1. charge-compensated Y/Ti co-doped polar orthorhombic Hf<sub>0.5</sub>Zr<sub>0.5</sub>O<sub>2</sub> (Pca2_1) with Y on 6.25% and Ti on 3.12% of cation sites and vacancies on 1.56% of O sites, zero stress, single Zr<sub>15</sub>Hf<sub>14</sub>Y<sub>2</sub>TiO<sub>63</sub> SQS, homogeneous polarization switching via Pbcm, O ions crossing the cation planes: r2SCAN+rVV10 (remark: this method missed its lab check; real films switch at far lower fields) intrinsic coercive field for forward switching, from the steepest slope of the energy path 15.3 MV/cm, intrinsic coercive field for backward switching, from the steepest slope of the energy path 17.0 MV/cm
2. polar orthorhombic (Pca21) ZrO2 with Y on 3.12% of the cation sites and F on 1.56% of the anion sites, stress-free, one quasi-random Zr31YO63F cell, uniform polarization reversal with the polar and spacer layers swapping roles: LDA (remark: the same calculation in r2SCAN+rVV10 missed its lab check; real films switch at far lower fields) intrinsic coercive field for forward switching, from the steepest slope of the energy path 10.1 MV/cm, intrinsic coercive field for backward switching, from the steepest slope of the energy path 8.7 MV/cm
3. polar Pca2₁ HfO<sub>2</sub> containing Sr on 3.12% of cation sites together with compensating O-site vacancies on 1.56% of O sites, biaxially strained (-1%) (001) film, single Hf<sub>31</sub>SrO<sub>63</sub> SQS, coherent polarization reversal through the tetragonal structure: LDA (remark: the same calculation in r2SCAN+rVV10 missed its lab check; the tetragonal structure is distorted; real films switch at far lower fields) intrinsic coercive field for forward switching, from the steepest slope of the energy path 17.0 MV/cm, intrinsic coercive field for backward switching, from the steepest slope of the energy path 11.4 MV/cm
4. polar Pca2₁ HfO<sub>2</sub> containing Sr on 6.25% of cation sites together with compensating O-site vacancies on 3.12% of O sites, fully relaxed at zero stress, one Hf<sub>30</sub>Sr<sub>2</sub>O<sub>62</sub> special quasirandom structure, uniform switching path that exchanges the polar and spacer layers: r2SCAN (remark: the same calculation in r2SCAN+rVV10 missed its lab check; real films switch at far lower fields) intrinsic coercive field for forward switching, from the steepest slope of the energy path 8.3 MV/cm, intrinsic coercive field for backward switching, from the steepest slope of the energy path 4.9 MV/cm
5. Al<sub>0.75</sub>Sc<sub>0.25</sub>N (wurtzite), B content 8.33% of cation sites, ε = +1% (biaxial), (0001) film, Al<sub>32</sub>Sc<sub>12</sub>B<sub>4</sub>N<sub>48</sub> SQS supercell, collective wurtzite-to-wurtzite inversion via the layered-hexagonal geometry: PBEsol (remark: the same calculation in r2SCAN+rVV10 missed its lab check; real films switch at far lower fields) intrinsic coercive field for forward switching, from the steepest slope of the energy path 14.7 MV/cm, intrinsic coercive field for backward switching, from the steepest slope of the energy path 17.0 MV/cm
6. AlN (wurtzite), Ga content 33.3% of cation sites, unstressed, one Al<sub>32</sub>Ga<sub>16</sub>N<sub>48</sub> SQS, uniform polarity inversion across the flat-layer hexagonal state: r2SCAN+rVV10 (remark: this method missed its lab check; real films switch at far lower fields) intrinsic coercive field for forward switching, from the steepest slope of the energy path 39.8 MV/cm, intrinsic coercive field for backward switching, from the steepest slope of the energy path 39.9 MV/cm
7. wurtzite AlN with Zn on 8.33% of the cation sites and Ti on 8.33% of the cation sites, stress-free, one quasi-random Al40Zn4Ti4N48 cell, uniform polarization reversal through the layered hexagonal structure: r2SCAN (remark: the same calculation in r2SCAN+rVV10 missed its lab check; real films switch at far lower fields) intrinsic coercive field for forward switching, from the steepest slope of the energy path 25.3 MV/cm, intrinsic coercive field for backward switching, from the steepest slope of the energy path 24.4 MV/cm
8. 50% Zr-substituted polar orthorhombic HfO<sub>2</sub> (Pca21) with layer-by-layer dopant filling of adjacent cation planes normal to a, stress-free conditions, Hf<sub>16</sub>Zr<sub>16</sub>O<sub>64</sub> computational cell, concerted polarization reversal of the whole cell via the tetragonal state: LDA (remark: the same calculation in r2SCAN+rVV10 missed its lab check; real films switch at far lower fields) intrinsic coercive field for forward switching, from the steepest slope of the energy path 14.7 MV/cm, intrinsic coercive field for backward switching, from the steepest slope of the energy path 14.7 MV/cm
9. wurtzite GaN alloyed with Zn and Ta at 33.3% and 16.7% of the cation sites, respectively, unstressed, one Ga<sub>24</sub>Zn<sub>16</sub>Ta<sub>8</sub>N<sub>48</sub> SQS, uniform polarity inversion across the flat-layer hexagonal state: PBEsol (remark: the same calculation in r2SCAN+rVV10 missed its lab check; real films switch at far lower fields) intrinsic coercive field for forward switching, from the steepest slope of the energy path 16.3 MV/cm, intrinsic coercive field for backward switching, from the steepest slope of the energy path 20.2 MV/cm
10. polar orthorhombic (Pca21) HfO2 with Y on 12.5% of the cation sites and compensating vacancies on 3.12% of the O sites, with the dopants filling adjacent cation planes in turn, normal to the polar phase's a axis, stress-free, Hf28Y4O62 cell, uniform polarization reversal with the polar and spacer layers swapping roles: LDA (remark: the same calculation in r2SCAN+rVV10 missed its lab check; real films switch at far lower fields) intrinsic coercive field for forward switching, from the steepest slope of the energy path 8.3 MV/cm, intrinsic coercive field for backward switching, from the steepest slope of the energy path 7.0 MV/cm
11. wurtzite AlN alloyed with Be at 2.08% of the metal sites and O at 2.08% of the non-metal sites, unstressed, one Al<sub>47</sub>BeN<sub>47</sub>O SQS, uniform polarity inversion across the flat-layer hexagonal state: PBEsol (remark: the same calculation in r2SCAN+rVV10 missed its lab check; real films switch at far lower fields) intrinsic coercive field for forward switching, from the steepest slope of the energy path 27.7 MV/cm, intrinsic coercive field for backward switching, from the steepest slope of the energy path 27.6 MV/cm
12. polar Pca2₁ ZrO<sub>2</sub> containing Co on 6.25% of cation sites together with compensating O-site vacancies on 3.12% of O sites, fully relaxed at zero stress, one Zr<sub>30</sub>Co<sub>2</sub>O<sub>62</sub> special quasirandom structure, uniform switching path that exchanges the polar and spacer layers: r2SCAN (remark: the same calculation in r2SCAN+rVV10 missed its lab check; real films switch at far lower fields) intrinsic coercive field for forward switching, from the steepest slope of the energy path 7.7 MV/cm, intrinsic coercive field for backward switching, from the steepest slope of the energy path 2.5 MV/cm
13. Y-doped polar orthorhombic (Pca2_1) ZrO<sub>2</sub> with Y on 6.25% of cation sites, compensating vacancies on 1.56% and uncompensated vacancies on 3.12% of the O sites, zero pressure, single Zr<sub>30</sub>Y<sub>2</sub>O<sub>61</sub> SQS realization, uniform (no nucleation or domain walls) switching through the tetragonal phase: r2SCAN+rVV10 (remark: this method missed its lab check; real films switch at far lower fields) intrinsic coercive field for forward switching, from the steepest slope of the energy path 9.6 MV/cm, intrinsic coercive field for backward switching, from the steepest slope of the energy path 5.3 MV/cm
14. polar orthorhombic (Pca21) HfO<sub>2</sub> with 6.25% Si on the cation sites, the dopants filling adjacent cation planes in turn, normal to the b axis, unclamped Hf<sub>30</sub>Si<sub>2</sub>O<sub>64</sub> supercell, homogeneous polarization inversion that interconverts the polar and nonpolar layers: r2SCAN+rVV10 (remark: this method missed its lab check; real films switch at far lower fields) intrinsic coercive field for forward switching, from the steepest slope of the energy path 2.6 MV/cm, intrinsic coercive field for backward switching, from the steepest slope of the energy path 7.1 MV/cm
15. polar orthorhombic (Pca21) ZrO2 with Ce on 6.25% of the cation sites, (111) film at -1% biaxial strain, one quasi-random Zr30Ce2O64 cell, uniform polarization reversal with oxygen crossing the cation planes, through Pbcm: r2SCAN+rVV10 (remark: this method missed its lab check; real films switch at far lower fields) intrinsic coercive field for forward switching, from the steepest slope of the energy path 13.1 MV/cm, intrinsic coercive field for backward switching, from the steepest slope of the energy path 12.9 MV/cm
16. polar orthorhombic (Pca21) HfO2 with Mn on 6.25% of the cation sites and compensating vacancies on 3.12% of the O sites, stress-free, one quasi-random Hf30Mn2O62 cell, uniform polarization reversal through the tetragonal structure: r2SCAN+rVV10 (remark: this method missed its lab check; real films switch at far lower fields) intrinsic coercive field for forward switching, from the steepest slope of the energy path 14.3 MV/cm, intrinsic coercive field for backward switching, from the steepest slope of the energy path 10.3 MV/cm
17. polar Pca2₁ Hf<sub>0.5</sub>Zr<sub>0.5</sub>O<sub>2</sub> containing Yb on 6.25% of cation sites together with compensating O-site vacancies on 1.56% of O sites, zero pressure, single Hf<sub>15</sub>Zr<sub>15</sub>Yb<sub>2</sub>O<sub>63</sub> SQS realization, uniform (no nucleation or domain walls) switching through the tetragonal phase: PBEsol (remark: the same calculation in r2SCAN+rVV10 missed its lab check; real films switch at far lower fields) intrinsic coercive field for forward switching, from the steepest slope of the energy path 10.3 MV/cm, intrinsic coercive field for backward switching, from the steepest slope of the energy path 9.0 MV/cm
18. germanium-doped Hf<sub>0.5</sub>Zr<sub>0.5</sub>O<sub>2</sub> in the polar Pca2_1 phase, Ge on 6.25% of cation sites, (001) film, -3% biaxial strain, Hf<sub>15</sub>Zr<sub>15</sub>Ge<sub>2</sub>O<sub>64</sub> SQS cell, homogeneous polarization switching via Pbcm with O crossing the cation planes: PBEsol (remark: the same calculation in r2SCAN+rVV10 missed its lab check; real films switch at far lower fields) intrinsic coercive field for forward switching, from the steepest slope of the energy path 12.5 MV/cm, intrinsic coercive field for backward switching, from the steepest slope of the energy path 12.7 MV/cm
19. polar orthorhombic (Pca21) HfO2 with Ca on 3.12% of the cation sites and compensating vacancies on 1.56% of the O sites, (111) film at -1% biaxial strain, one quasi-random Hf31CaO63 cell, uniform polarization reversal through the tetragonal structure: PBEsol (remark: the same calculation in r2SCAN+rVV10 missed its lab check; real films switch at far lower fields) intrinsic coercive field for forward switching, from the steepest slope of the energy path 14.3 MV/cm, intrinsic coercive field for backward switching, from the steepest slope of the energy path 12.0 MV/cm
20. polar Pca2₁ Hf<sub>0.5</sub>Zr<sub>0.5</sub>O<sub>2</sub> containing Ga on 6.25% of cation sites together with compensating O-site vacancies on 1.56% of O sites, biaxially strained (-2%) (001) film, single Hf<sub>15</sub>Zr<sub>15</sub>Ga<sub>2</sub>O<sub>63</sub> SQS, coherent polarization reversal through the tetragonal structure: PBEsol (remark: the same calculation in r2SCAN+rVV10 missed its lab check; real films switch at far lower fields) intrinsic coercive field for forward switching, from the steepest slope of the energy path 8.6 MV/cm, intrinsic coercive field for backward switching, from the steepest slope of the energy path 5.6 MV/cm
21. polar Pca2₁ Hf<sub>0.5</sub>Zr<sub>0.5</sub>O<sub>2</sub> containing La on 6.25% of cation sites together with compensating O-site vacancies on 1.56% of O sites, (001) film, +1% biaxial strain, Hf<sub>15</sub>Zr<sub>15</sub>La<sub>2</sub>O<sub>63</sub> SQS cell, homogeneous polarization switching with polar and spacer layers interchanged: r2SCAN+rVV10 (remark: this method missed its lab check; real films switch at far lower fields) intrinsic coercive field for forward switching, from the steepest slope of the energy path 11.6 MV/cm, intrinsic coercive field for backward switching, from the steepest slope of the energy path 10.4 MV/cm
22. polar Pca2₁ ZrO<sub>2</sub> containing Y on 6.25% of cation sites together with compensating O-site vacancies on 1.56% of O sites, (001) film, -1% biaxial strain, Zr<sub>30</sub>Y<sub>2</sub>O<sub>63</sub> SQS cell, homogeneous polarization switching with polar and spacer layers interchanged: r2SCAN (remark: the same calculation in r2SCAN+rVV10 missed its lab check; real films switch at far lower fields) intrinsic coercive field for forward switching, from the steepest slope of the energy path 7.6 MV/cm, intrinsic coercive field for backward switching, from the steepest slope of the energy path 5.2 MV/cm
23. cation-codoped polar orthorhombic HfO<sub>2</sub> containing Lu (6.25% of cation sites) and Nb (6.25% of cation sites), zero pressure, single Hf<sub>28</sub>Lu<sub>2</sub>Nb<sub>2</sub>O<sub>64</sub> SQS realization, uniform (no nucleation or domain walls) switching through the tetragonal phase: LDA (remark: the same calculation in r2SCAN+rVV10 missed its lab check; real films switch at far lower fields) intrinsic coercive field for forward switching, from the steepest slope of the energy path 16.9 MV/cm, intrinsic coercive field for backward switching, from the steepest slope of the energy path 17.6 MV/cm
24. AlN (wurtzite), Lu content 33.3% of cation sites, ε = +2% (biaxial), (0001) film, Al<sub>32</sub>Lu<sub>16</sub>N<sub>48</sub> SQS supercell, collective wurtzite-to-wurtzite inversion via the layered-hexagonal geometry: r2SCAN+rVV10 (remark: this method missed its lab check; real films switch at far lower fields) intrinsic coercive field for forward switching, from the steepest slope of the energy path 20.2 MV/cm, intrinsic coercive field for backward switching, from the steepest slope of the energy path 20.3 MV/cm